Computed values

Sr3Mn2O7 in I4/mmm by r2SCAN+rVV10 => net magnetic moment μ 0.00 Bohr magnetons per atom
TlCrSnS4 in Pm, no. 6 by r2SCAN+rVV10 => net magnetic moment μ 0.00 Bohr magnetons per atom